First-principles data

Crystal  Symmetry  Method  ab-plane electron-phonon resistivity at room temperature [μΩ-cm]  Phonon-limited resistivity along the c axis at room temperature [μΩ-cm]  EPC constant λ  Electronic mean free path ℓ at room temperature [nm]
Ga2Mo3TiC2  P3m1  r2SCAN  25.80  307.4  0.596  4.012
GaRu2Sc3  P4/mmm  r2SCAN  8.362  21.93  0.280  12.59
Ta5MoCN5  P3m1  r2SCAN  36.13  4002  0.252  4.875
Ni2YCaAs2  P-3m1  r2SCAN  11.09  778.4  0.194  15.16
MgLaCu2  P63/mmc  r2SCAN  28.30  69.84  0.575  4.088
ordered Zr0.25Hf0.75N  I4/mmm  r2SCAN  15.58  18.93  0.918  4.426
HfTaCSb  P63mc  r2SCAN  15.58  22.35  0.183  18.06
Ni6TaSi4  P-6m2  r2SCAN  58.16  26.48  0.291  4.670